DFT results

tetragonal NaIn3P2Te2 (P-4m2, No. 115) by GGA-PBEsol (remark: doubtful: the gap is so narrow that the bands may be inverted) => mh* (harmonic average over directions) 0.801 m_0